Simulation summary

atomic H adsorbed on fluorinated anatase TiO2(001), with 4.7 terminal F per nm² (coverage of 0.78 nm⁻²) was studied in r²SCAN+rVV10 (remark: a self-trapped state could be lower; the gap nearly closes, so it's sensitive to the cell and method; distant slab atoms move, so it may depend on the cell's size; the real surface's reconstruction is left out), where its net Bader charge on the adsorbate equals 0.60 e, its vacuum level shift on adsorption equals -0.46 eV and its magnitude of the adsorbate's Hirshfeld spin moment equals 0.00 μB.
A Zn atom (with a share of the trapped electrons; neighbours O at 1.90, 1.95 and 2.03 Å; nearest metal Zn at 2.58 Å; 2.61 Å from the defect) at an O vacancy holding one H (charge -1; as H on metal; the missing O was bonded to 2 Ga and 2 Zn; nearest metals Ga at 1.8 Å, Ga at 2.2 Å, Zn at 2.4 Å, Zn at 2.6 Å and Zn at 2.9 Å) in a-InGaZnO (In:Ga:Zn = 1:3:6) was studied in DFT-r2SCAN (remark: not checked against measurements; a learned potential made the glass; metals trap two of the electrons, and in HSE06 such forms are almost never as stable as charge +1; without the cell's charged background, about 0.2 eV higher per unit of positive charge; with the core hole its sign may differ), where its initial-state Zn 1s binding-energy shift (relative to its element's mean in the defect-free film) equals 0.43 eV and its initial-state Zn 1s binding-energy shift (relative to the same atom without the defect) equals 0.61 eV.